DFT results

crystal & symmetry & case & method & remark & ordinary Hall coefficient for B ∥ a and ω_cτ ≪ 1 at 295 K (R_H < 0 for electrons) [×10⁻¹⁰ m³/C] & ordinary R_H (B ∥ b, B → 0, 295 K) [×10⁻¹⁰ m³/C] & R_H (ordinary, B → 0, B ∥ c, T = 295 K, negative if electron-like) [×10⁻¹⁰ m³/C] & direction-averaged ordinary low-field Hall coefficient R_H at 295 K (negative for electrons) [×10⁻¹⁰ m³/C] \\
\hline
Pd2Lu7Te2 & Imm2 & r²SCAN meta-GGA geometry, axes labelled b, c, a from longest to shortest & r²SCAN with spin–orbit coupling + Boltzmann transport with a constant relaxation time & the same calculation in r2SCAN missed its lab check on Hall coefficients for a constant mean free path; so anisotropic that a polycrystal's value can lie far from the mean & -2.83 & -5.20 & -2.88 & -3.64 \\